DFT results

Ni₂RhCu in P4/mmm was studied in DFT (r2SCAN), where its main component Vzz of the EFG tensor at Ni equals -0.96 ×10²¹ V/m², its quadrupole asymmetry parameter for nickel equals 0.00, its size of the Ni NMR quadrupolar coupling CQ equals 3.77 MHz, its highest zero-field quadrupole resonance frequency of the Ni nuclei equals 1.88 MHz, its main component Vzz of the EFG tensor at Rh equals -1.42 ×10²¹ V/m² and its quadrupole asymmetry parameter for rhodium equals 0.00.

Within DFT (r2SCAN), CaMg₄ in I4/m is found to have a main component Vzz of the EFG tensor at Ca of -0.91 ×10²¹ V/m², a quadrupole asymmetry parameter for calcium of 0.00, a size of the Ca NMR quadrupolar coupling CQ of 0.895 MHz, a highest zero-field quadrupole resonance frequency of the Ca nuclei of 0.192 MHz, a main component Vzz of the EFG tensor at Mg of 0.19 ×10²¹ V/m² and a quadrupole asymmetry parameter for magnesium of 0.80.

Within DFT (r2SCAN), Zr₆Ru₅Cu in Immm is found to have a main component Vzz of the EFG tensor at Cu of 0.94 ×10²¹ V/m², a quadrupole asymmetry parameter for copper of 0.06, a size of the Cu NMR quadrupolar coupling CQ of 5.00 MHz and a highest zero-field quadrupole resonance frequency of the Cu nuclei of 2.50 MHz.

Within r2SCAN+U+rVV10, SrFeCl4 in I4122 is found to have a main component Vzz of the EFG tensor at Sr of 1.28 ×10²¹ V/m², a quadrupole asymmetry parameter for strontium of 0.85, a size of the Sr NMR quadrupolar coupling CQ of 9.41 MHz, a highest zero-field quadrupole resonance frequency of the Sr nuclei of 1.47 MHz, a main component Vzz of the EFG tensor at Fe of 20.9 ×10²¹ V/m² and a quadrupole asymmetry parameter for iron of 0.00.

Within r2SCAN+rVV10, La₄GeBi₂Se in P2/m is found to have a main component Vzz of the EFG tensor at Ge of -0.97 ×10²¹ V/m², a quadrupole asymmetry parameter for germanium of 0.45, a size of the Ge NMR quadrupolar coupling CQ of 4.58 MHz, a highest zero-field quadrupole resonance frequency of the Ge nuclei of 0.751 MHz, a main component Vzz of the EFG tensor at Se of 2.11 ×10²¹ V/m² and a quadrupole asymmetry parameter for selenium of 0.85.

Li₃PrSe₃ in R3̄ was studied in DFT (r2SCAN), where its main component Vzz of the EFG tensor at Li equals -0.028 ×10²¹ V/m², its quadrupole asymmetry parameter for lithium equals 0.35, its size of the Li NMR quadrupolar coupling CQ equals 0.027 MHz, its highest zero-field quadrupole resonance frequency of the Li nuclei equals 0.014 MHz, its main component Vzz of the EFG tensor at Se equals 3.34 ×10²¹ V/m² and its quadrupole asymmetry parameter for selenium equals 0.29.

Cr4AlB6 in Cmmm was studied in DFT (r2SCAN), where its main component Vzz of the EFG tensor at Al equals -1.10 ×10²¹ V/m², its quadrupole asymmetry parameter for aluminum equals 0.23, its size of the Al NMR quadrupolar coupling CQ equals 3.88 MHz and its highest zero-field quadrupole resonance frequency of the Al nuclei equals 1.15 MHz.

Pd₂NiAl in I4/mmm was studied in DFT (r2SCAN), where its main component Vzz of the EFG tensor at Pd equals 5.06 ×10²¹ V/m², its quadrupole asymmetry parameter for palladium equals 0.00, its size of the Pd NMR quadrupolar coupling CQ equals 80.8 MHz, its highest zero-field quadrupole resonance frequency of the Pd nuclei equals 24.2 MHz, its main component Vzz of the EFG tensor at Ni equals 0.40 ×10²¹ V/m² and its quadrupole asymmetry parameter for nickel equals 0.68.

YZr₅Zn₆ in Immm was studied in DFT (r2SCAN), where its main component Vzz of the EFG tensor at Y equals 0.82 ×10²¹ V/m² and its quadrupole asymmetry parameter for yttrium equals 0.89.

C2H6Cd3I6N2O2 in Pnnm was studied in r2SCAN+rVV10, where its main component Vzz of the EFG tensor at C equals 4.17 ×10²¹ V/m², its quadrupole asymmetry parameter for carbon equals 0.53, its main component Vzz of the EFG tensor at O equals -11.0 ×10²¹ V/m², its quadrupole asymmetry parameter for oxygen equals 0.84, its size of the O NMR quadrupolar coupling CQ equals 6.80 MHz and its highest zero-field quadrupole resonance frequency of the O nuclei equals 1.84 MHz.

Within r2SCAN+rVV10, C₁₂H₁₂NaO₁₂Sm in C222₁ is found to have a main component Vzz of the EFG tensor at Na of -0.74 ×10²¹ V/m², a quadrupole asymmetry parameter for sodium of 0.27, a size of the Na NMR quadrupolar coupling CQ of 1.85 MHz and a highest zero-field quadrupole resonance frequency of the Na nuclei of 0.935 MHz.

BaNiSn₂Ge in I4mm was studied in DFT (r2SCAN), where its main component Vzz of the EFG tensor at Ba equals 3.35 ×10²¹ V/m², its quadrupole asymmetry parameter for barium equals 0.00, its size of the Ba NMR quadrupolar coupling CQ equals 19.1 MHz, its highest zero-field quadrupole resonance frequency of the Ba nuclei equals 9.55 MHz, its main component Vzz of the EFG tensor at Ni equals -1.54 ×10²¹ V/m² and its quadrupole asymmetry parameter for nickel equals 0.00.